Simulation summary

V_O defect in the interface region of Al₂O₃ on Ge(001), 6.0 Å deep in a-Al₂O₃ on the lower Ge(001) face, interface 2, 3 Al neighbours by HSE06 (remark: one site in one model; one charge is only metastable; includes a wider rearrangement of the stack; not converged with the cell's size; a lower structure may be missing; this method missed its lab check) -> thermodynamic charge-state transition energy (+2/+1) from the top of the germanium valence band 0.93 eV, E_C − E_t (+2/+1, Ge) -0.27 eV, E(+2/+1) − E_V, with E_V of amorphous Al₂O₃ 3.20 eV, thermodynamic transition level (+2/+1), energy below the conduction band minimum of amorphous Al₂O₃ 2.24 eV
Ge-site P complexed with H in the vicinity of the Ge(001)–GeO₂ interface, z = 3.6 Å into Ge, with z = 0 at interface 1 by r²SCAN (remark: one site in one model; one charge is only metastable; the passivant doesn't stay bonded at the defect; the same calculation in HSE06 missed its lab check) -> thermodynamic charge-state transition energy (0/-1) from the top of the germanium valence band 0.93 eV, thermodynamic charge-state transition energy (0/-2) from the top of the germanium valence band 0.63 eV, thermodynamic charge-state transition energy (-1/-2) from the top of the germanium valence band 0.33 eV
V_O–H complex near the Ge(001)/HfO₂ interface, d = 0.4 Å from interface 1 (upper Ge(001)/a-HfO₂ interface) into amorphous HfO₂ by TASK (remark: one site in one model; the passivant doesn't stay bonded at the defect; includes a wider rearrangement of the stack; the same calculation in HSE06 missed its lab check) -> thermodynamic charge-state transition energy (+3/+1) from the top of the germanium valence band 0.16 eV, thermodynamic charge-state transition energy (+1/-1) from the top of the germanium valence band 0.69 eV